Computed values

Task: estimate the TASK on r²SCAN geometries result for Ge (Fd-3m) with Bi on 0.781% of the Ge sites (3.4×10²⁰ cm⁻³) (periodic array of neutral dopants, at the undoped r2SCAN lattice, no spin-orbit coupling, conduction band edge taken at L) (remark: not checked against measurements).
Answer: ΔE of the lowest split CBM level (doped minus undoped) -0.194 eV, fraction of conduction-band-edge spectral weight in the lowest of the split levels 16 %, ΔE$_C$ on doping, 2nd-lowest sublevel of the split edge -0.021 eV and spectral weight of the second-lowest level formed by splitting of the conduction band edge E$_c$ 74 %